We ran PBEsol + Boltzmann transport with electron-phonon scattering on Cd3In (space group Pm-3m) (remark: the same calculation in r2SCAN missed its lab check on Hall coefficients for a constant mean free path; the lattice has imaginary phonons at 295 K in one or more functionals; may not be converged) and found that its ordinary weak-field Hall coefficient at 295 K (negative if electron-like) is -0.073 ×10⁻¹⁰ m³/C and its phonon-limited Hall mobility at 295 K is 0.92 cm²/(V s).
We ran ωB97M-V//ωB97X-D3(BJ) on the gas-phase dissociation V(NH2)2⁺ → V(NH2)⁺ + NH2 (remark: not checked against measurements) and found that its dissociation energy at 0 K is 3.25 eV.
We ran r2SCAN+rVV10 with PBEsol's Born charges and ε∞ on the 8-formula-unit CaTiO3 perovskite supercell with 1 Nb substituted for Ti and 1 N for O (minimum-energy configuration among those sampled, fully optimized, P1 symmetry, a ≤ b ≤ c in pseudocubic notation, monodomain, clamped-cell response at 0 K) (remark: this method missed its lab check; functionals disagree on how polar it is; the cell is polar, so this may be a frozen ferroelectric's response; r2SCAN+rVV10 overestimates undoped CaTiO3's permittivity) and found that its permittivity between fields of ±1 MV/cm (along a) is 146, its polarization induced by 1 MV/cm (along a, in the stiffer sense) is 9.32 μC/cm², its energy density stored at 1 MV/cm (along a, in the stiffer sense) is 4.10 J/cm³, its polarization induced by 1 MV/cm (along a, in the softer sense) is 16.33 μC/cm² and its energy density stored at 1 MV/cm (along a, in the softer sense) is 7.78 J/cm³.
We ran r²SCAN on the Σ15 (5-12)[11-2] symmetric tilt grain boundary in bcc Fe (remark: not checked against measurements; r2SCAN probably overstates its magnetism) and found that its work of separation to the crystal's plain, relaxed faces is 3.77 J/m².
We ran r2SCAN-D4/SMD//B3LYP-D4 with 12 explicit outer waters on the aqueous half-reaction [Cu(OH)3(H2O)2]⁻ + H⁺ + e⁻ ⇌ [Cu(OH)2]⁻ + 3 H2O (remark: the method's mean absolute error on like measurements is 0.30 V) and found that its standard reduction potential vs SHE is 0.26 V.
When a C atom (bonded to 3 H and N; one of 4 alike) of intact adsorbed Hf(NEtMe)4 on bare Ru(0001) (coverage 0.63 per nm²) is calculated with r2SCAN ΔSCF on r2SCAN+rVV10 geometries (remark: not checked against measurements), the core-level C 1s binding-energy shift (relative to C bonded to 3 H and N in gaseous Hf(NEtMe)4, after adding the adsorbate-free surface's work function) is -0.48 eV, the initial-state part of the C 1s shift (relative to C bonded to 3 H and N in gaseous Hf(NEtMe)4, after adding the adsorbate-free surface's work function) is 1.92 eV and the final-state (screening) part of the C 1s shift (relative to C bonded to 3 H and N in gaseous Hf(NEtMe)4, after adding the adsorbate-free surface's work function) is -2.40 eV.
When SrAg2Si2 (space group I4/mmm) is calculated with RPBE + Boltzmann transport (remark: the same calculation in r2SCAN missed its lab check), the phonon-limited resistivity at 295 K (along a) is 13.7 μΩ cm, the phonon-limited resistivity at 295 K (along c) is 8.11 μΩ cm and the phonon-limited resistivity at 295 K (averaged over directions) is 11.1 μΩ cm.
When MoO2Cl2 adsorbed on a full inhibitor layer of methoxytrimethylsilane (bound by SiMe3(OMe) → SiC4H11O* + ½ H2; 2.6 per nm²), less one molecule per cell, on bare Mo(110) (1.54 nm² cell) is calculated with transition-state theory on optB88-vdW//r2SCAN+rVV10 (remark: not checked against measurements; with estimated vibrations), the Arrhenius activation energy of molecular desorption (400 °C) is 5.00 eV, the log10 of the rate constant of molecular desorption in s⁻¹ (250 °C) is -30.0, the log10 of the rate constant of molecular desorption in s⁻¹ (400 °C) is -19.2 and the log10 of the rate constant of molecular desorption in s⁻¹ (550 °C) is -12.4.
When a free-standing (001) slab of polar orthorhombic (Pca21) HfO2 with 12 cation layers (polarization along c, 1 OH⁻ adsorbed on the positive surface and 1 H⁺ on the negative surface per 26 Å² cell) is calculated with r2SCAN+rVV10 (remark: not checked against measurements), the change from the bulk in the spacing between cation layers 1 and 2 (counted from the polarization's positive face) is -4.0 %, the change from the bulk in the spacing between cation layers 2 and 3 (counted from the polarization's positive face) is -0.6 %, the change from the bulk in the spacing between cation layers 3 and 4 (counted from the polarization's positive face) is -0.5 %, the change from the bulk in the spacing between cation layers 4 and 5 (counted from the polarization's positive face) is -0.3 %, the change from the bulk in the spacing between cation layers 5 and 6 (counted from the polarization's positive face) is -0.3 % and the change from the bulk in the spacing between cation layers 6 and 7 (counted from the polarization's positive face) is -0.3 %.
We ran HSE06 on r2SCAN+rVV10 geometries on AlN:Nd (16.7 cat%), layered hexagonal structure with the layers fixed flat (relaxed lattice parameters and positions (zero stress), one Al40Nd8N48 SQS, no configurational averaging) (remark: not checked against measurements) and found that its energy relative to the wurtzite phase is 291.9 meV per formula unit.
When the aqueous cleavage of the B-O bond of [B(OH)F2-OSiH3]⁻ (a cluster model of borosilicate glass) by F⁻ (explicit solvation by 3 extra waters, 1 molar etchant, dissociative channel) is calculated with LC-ωPBE-D3(BJ)/SMD//B3LYP-D4 (remark: this method missed its lab check; continuum solvation is poor at so high a charge), the Gibbs energy barrier at 25 °C (largest rise from the reactants or any minimum reached first) is 138.6 kJ/mol and the log10 of the Eyring rate per bond in s⁻¹ (25 °C, 1 mol/L of etchant) is -11.5.
We ran HSE06 on N on O's site in amorphous In-Ga-Zn oxide (In:Ga:Zn = 3:1:2) (at an O site originally bonded to In at 2.03 Å, In at 2.05 Å, In at 2.08 Å) (remark: a learned potential made the glass; not checked against measurements, and a related check on crystals missed; one site in one model) and found that its transition level above valence band (+1/-1) is 1.33 eV.
When Mn at the Σ11 (113)[1-10] symmetric tilt grain boundary in fcc Cu (substituting for Cu, 1.18 solute atoms per nm²) is calculated with PBEsol + Landauer transport (remark: the same calculation in r2SCAN missed its lab check on pure metals' clean boundaries; what a magnetic solute adds depends strongly on the functional; may not be converged), the specific resistance added to the clean boundary's is 0.0527 fΩ m², the specific resistance is 0.118 fΩ m², the mean electron reflection probability is 11.8 % and the Landauer conductance per area is 1.002 ×10¹⁵ S/m².
We ran RPBE//r2SCAN+rVV10 on the etch step (*Si)2(*SiI)SiI + I2(g) → (*Si)2SiI2 + *SiI2 (I2 breaking the Si-Si dimer bond) on mono-I-terminated Si(100)-(2×1) (one I bonded to each dimer atom) (A = 1.18 nm² per surface cell) (remark: r2SCAN+rVV10 missed its lab check on barriers; a ligand bridges two atoms, which the equation doesn't show; a lower path may exist; includes the strain of a crowded layer; other bonds change too) and found that its reverse barrier is 0.61 eV.
When the gas-phase dissociative ionization e⁻ + MoMe2 → MoMe⁺ + CH3 + 2 e⁻ is calculated with r2SCAN-D4//ωB97X-D3(BJ) (remark: not checked against measurements), the thermochemical threshold energy at 0 K is 9.75 eV.
We ran r²SCAN on interstitial O in amorphous In-Ga-Zn oxide (In:Ga:Zn = 1:2:1) (charge -2, as an oxide ion, with O bonded to Ga at 1.90 Å, In at 2.13 Å, In at 2.20 Å, In at 2.24 Å) (remark: a learned potential made the glass) and found that its highest harmonic wavenumber of the defect's atoms, with the host held is 568 cm-1 and its Bader charge of that O is -1.32 e.
When the second transition state in the aqueous oxidation of the Ge-Ge bond of GeF3-GeH3 (a cluster model of germanium) by HO2⁻ (3 further explicit waters, etchant at 1 mol/L, multistep oxidation; at this point: Ge-O forms) is calculated with ωB97M-V/SMD//B3LYP-D4, the Ge-Ge Wiberg bond order (bond to the leaving group) is 0.89, the intrinsic atomic orbital charge on the central Ge is 1.43 e, the intrinsic atomic orbital charge on the leaving Ge is 0.26 e and the Ge-O Wiberg bond order (forming bond) is 0.09.
We ran r2SCAN-D4//ωB97X-D3(BJ) on the gas-phase dissociation SnEtCl3 → SnEtCl2 + Cl (remark: not checked against measurements) and found that its bond dissociation energy at 0 K is 3.65 eV.
When the dissociation of adsorbed ScI3 to adsorbed ScI2 and I on Sc/Si-terminated ScSi(010) (unit cell with c < a < b) is calculated with rev-vdW-DF2, the Sc-I distance in the transition state (breaking bond) is 5.83 Å, the magnitude of the transition state's imaginary frequency (rigid slab) is 11 cm-1, the net Bader charge on the adsorbate in the transition state is -0.95 e and the zero-point correction to the forward barrier is -0.01 eV.
When the gas-phase reaction Rh(hfac)(CO)2 → Rh(CO)2 + hfac (hfac: hexafluoroacetylacetonate) is calculated with PBE0-D3(BJ) (remark: not checked against measurements), the reaction enthalpy at 298 K is 422.3 kJ/mol and the reaction entropy at 298 K and 1 bar is 232 J/(mol K).
We ran PBE0-D3(BJ) on the gas-phase reaction SiH3I → SiH2 + HI and found that its magnitude of the transition state's imaginary frequency is 594 cm-1, its Si-H distance in the transition state (breaking bond) is 2.433 Å, its Si-I distance in the transition state (breaking bond) is 2.963 Å and its I-H distance in the transition state (forming bond) is 1.634 Å.
When Li on Ga's site in β-Ga2O3 (space group C2/m) (on the Ga site with 4 O neighbours at a mean 1.84 Å, net spin 3 μB at charge +1 and 2 μB at charge 0, in a metastable form at charge 0) is calculated with r²SCAN (remark: the spin is unsure; the host also self-traps holes; from an extrapolated curve; such barriers missed their lab check, and real ones can be far lower), the classical capture barrier from the configuration-coordinate curves (hole capture at charge 0) is 0.07 eV and the Marcus capture barrier (hole capture at charge 0) is 0.07 eV.
When the V_Al–C complex in Ni-Al compound Ni2Al3 (space group P-3m1) (most favorable of the nonequivalent Al sites, C surrounded by 4 Ni and 1 Al atoms) is calculated with r²SCAN (remark: not checked against measurements), the binding energy of interstitial C to the vacancy (positive if they attract, without zero-point energy) is 1.61 eV and the binding energy of interstitial C to the vacancy (positive if they attract, with zero-point energy) is 1.67 eV.
When the dissociation of Hf(O)H2⁻ into Hf(O)H and H⁻ in the gas phase is calculated with ωB97M-V//ωB97X-D3(BJ) (remark: not checked against measurements), the dissociation energy at 0 K is 3.66 eV.